H interstitial near the SiO2/4H-SiC(1-100) interface, host a-SiO2, depth from interface 2: 5.6 Å, bonded neighbors: 1 O at q = +1, 1 Si at q = -1; HISS (remark: one site in one model; the same calculation in HSE06 missed its lab check); transition level above valence band of 4H-SiC (+1/-1): 2.60 eV